First-principles data

[DFT (PBEsol)] InB2P2As [P3m1, trigonal], (11-20)-oriented surface, 5.2 Å slab: vacuum work function = 4.54 eV
[DSH] UCd2O5 [C2/c, monoclinic]: theoretical widest gap in the density of states around E_F = 5.196 eV, theoretical E_LUMO − E_HOMO = 5.196 eV
[SOGGA] Mg2ScZn [I4/mmm, tetragonal], (100)-oriented surface, 6.8 Å slab: density of states N(E) averaged over approximately E_F ± 0.2 eV = 0.901 states/eV per atom
[SOGGA] HfZrSiGeO8 [I-4m2]: C44 = 94.72 GPa, maximum phonon frequency at Γ (simulation cell) = 972.4 cm^-1, energy relative to the composition-weighted average of Hf2SiGeO8 and Zr2SiGeO8 in their I-4m2 forms = 0.182 meV per atom, Poisson's ratio (Voigt–Reuss–Hill average) = 0.309, polycrystalline longitudinal sound velocity = 7.512 km s⁻¹, transverse acoustic velocity v_T in polycrystalline form = 3.947 km s⁻¹
[GW (G₀W₀@r²SCAN)] InGa3Te2Se2 [Cm], sheet, 2 layers: theoretical minimum direct band gap = 1.731 eV
[WC] VPt3 [Pm-3m, cubic]: density of states N(E) averaged over approximately E_F ± 0.4 eV = 1.023 states/eV per atom, spin polarisation of the electronic states near the Fermi level = 65.36 %, maximum spin magnetic moment on a single atom = 1.402 μ_B [observed: VPt3 (phase not stated): ordered moment 1 μB (for V, 1.7 K, atomically ordered)]
[DFT (PBEsol)] Cs2ThBr5I [I4mm, tetragonal], Ba_Cs center, 1/8 substitution: theoretical widest gap in the density of states around E_F = 3.454 eV, theoretical E_LUMO − E_HOMO = 0.188 eV
[SCAN+rVV10] tetragonal Na3SbS4, H_i^0 center, vs. pure elements, 32 atoms/cell (remark: doubtful: it includes the strain energy of another functional's geometry): ΔE_f = 0.74 eV
[DFT (r2SCAN)] ordered Ta0.25Nb0.75As0.125P0.875 [Amm2, orthorhombic]: lattice parameter a = 3.355 Å, lattice parameter b = 6.683 Å, c = 23.00 Å
[PBEsol+D3] 3R-InSe, 2D form, 1-layer-thick film: theoretical minimum direct band gap = 1.796 eV [observed: bulk InSe (rhombohedral, R3m): smallest direct gap 1.35 eV]
[DFT (r2SCAN)] Tl2PbZrSe4 [C2/c, monoclinic], Sc_Zr center, 1/4 substitution: lattice parameter a = 15.84 Å, lattice parameter b = 8.548 Å, c = 7.139 Å, average distance from the dopant site to its 6 nearest neighbors = 2.751 Å, change in cell volume per atom = -0.838 %
[DFT (r2SCAN)] Ge2Si3C3 [Amm2, orthorhombic], v_Si^0 center (3-fold site), vs. pure elements, 32 atoms/cell (remark: doubtful: it includes the strain energy of another functional's geometry): ΔE_f = -0.55 eV